First-principles data

Task: estimate the HSE06 result for the (010) surface of InAlSe2 (P-1) (15.1 Å film).
Answer: calculated electronic band gap 1.40 eV

Task: estimate the HSEsol result for Cu9Al2In (Immm).
Answer: calculated electronic band gap 0.00 eV